Relaxed structures from a DFT study of a free-standing (100) film of 6 cation layers cut from antipolar orthorhombic (Pbca) Hf0.5Zr0.5O2; indexed on a 10.0 × 5.2 × 5.1 Å cell, Hf and Zr in alternate planes, bare

They can include metastable forms, forms that only their symmetry keeps from distorting, and reference structures, such as a clean host or a free molecule. Many lattices were held, and may come from another functional. Learned potentials proposed many of the starting structures, and made any amorphous part.

A film (6 Hf, 24 O and 6 Zr atoms), relaxed in r2SCAN+rVV10:
36
Lattice="5.0634 0 0 0 5.2385 0 0 0 29.2" pbc="T T F"
O 2.692 2.753 6.982
O 0.225 0.296 7.225
Hf 1.479 4.028 7.894
Zr 3.978 1.554 8.067
O 2.721 0.092 8.659
O 5.058 3.164 9.006
O 2.475 2.905 9.577
O 4.833 0.773 9.945
Zr 3.606 4.409 10.456
Hf 1.061 2.052 10.822
O 2.288 0.46 11.294
O 0.019 3.65 11.756
O 2.547 3.273 12.157
O 0.255 1.221 12.62
Hf 1.476 4.837 13.077
Zr 4.009 2.522 13.477
O 2.782 0.896 13.921
O 0.021 4.123 14.42
O 2.512 3.719 14.78
O 4.815 1.708 15.279
Zr 3.587 0.082 15.723
Hf 1.057 3.006 16.123
O 2.278 1.383 16.58
O 5.049 4.569 17.043
O 2.514 4.191 17.444
O 0.245 2.143 17.906
Hf 1.472 0.551 18.378
Zr 3.991 3.433 18.744
O 2.764 1.83 19.255
O 0.059 4.935 19.623
O 2.54 4.677 20.195
O 4.876 2.511 20.541
Zr 3.618 1.05 21.133
Hf 1.054 3.813 21.307
O 2.308 2.306 21.975
O 4.904 5.088 22.218
